Computed values

When a Ga atom (bonded to 5 O; 3.34 Å from the defect) at an O vacancy holding one H (charge +1; as H on metal; the missing O was bonded to 3 In and 1 Zn; nearest metals In at 2.1 Å, In at 2.3 Å, In at 2.4 Å, Zn at 2.4 Å and Zn at 3.0 Å) in a-InGaZnO<sub>4</sub> is calculated with r²SCAN (remark: such values missed their lab check; a learned potential made the glass), the NQCC C_Q for Ga-71 is -21.8 MHz and the EFG tensor asymmetry is 0.20.